Simulation summary

crystal  symmetry  theory  remark  mean distance from the Sr site to its 8 nearest neighbours [Å]
tetragonal ordered SrZr0.5Ti0.5O3  P4mm, tetragonal  PBEsol  doubtful  2.753